First-principles data

TaTc (space group Pm-3m) by phonons alone in PBEsol, at 300 K, with spin-orbit coupling → phonon-limited resistivity at 300 K, with spin-orbit coupling 3.92 μΩ cm, mean free path of electrons at 300 K, with spin-orbit coupling 44.0 nm
Os3Ti2Hf (space group P4/mmm, tetragonal) by phonons alone in PBEsol, at 300 K, with spin-orbit coupling → phonon-limited resistivity at 300 K, with spin-orbit coupling 5.25 μΩ cm, mean free path of electrons at 300 K, with spin-orbit coupling 47.9 nm